## TaO2(100)/AlGaN2(100) [wurtzite (11-20)]
r2SCAN+rVV10 with HSE06 band edges results
remark: this method failed a lab check: a barrier's change between two metals on one substrate
electron barrier: 1.31 eV
hole barrier: 3.08 eV

## ThSe(100)/HfSiO4(110)
r2SCAN+rVV10 with HSE06 band edges results
remark: this method failed a lab check: a barrier's change between two metals on one substrate
electron barrier: 1.51 eV
hole barrier: 5.78 eV